{"formula": "GaGeSiAs", "sg": "R3m, no. 160", "xc": "DFT-r2SCAN", "calculated density [g/cm³]": 4.62, "decomposition energy (negative if stable) [meV atom⁻¹]": 28, "atomisation energy per atom [eV/atom]": 3.76}
{"formula": "BiHB2O5", "sg": "P1, no. 1", "xc": "DFT-r2SCAN", "calculated density [g/cm³]": 6.03, "decomposition energy (negative if stable) [meV atom⁻¹]": 47, "atomisation energy per atom [eV/atom]": 5.43}
{"formula": "YNi5", "sg": "P6/mmm, no. 191", "xc": "DFT-r2SCAN", "calculated density [g/cm³]": 7.99, "decomposition energy (negative if stable) [meV atom⁻¹]": -36, "atomisation energy per atom [eV/atom]": 4.86, "density of states at the Fermi level [per eV per atom]": 0.72, "expt.": "density = 7.76 g/cm³ (CaCu5 type, X-ray density from lattice constants)"}
{"formula": "LiSc2SbO6", "sg": "R3, no. 146", "xc": "DFT-r2SCAN", "calculated density [g/cm³]": 4.64, "decomposition energy (negative if stable) [meV atom⁻¹]": 39, "atomisation energy per atom [eV/atom]": 5.74}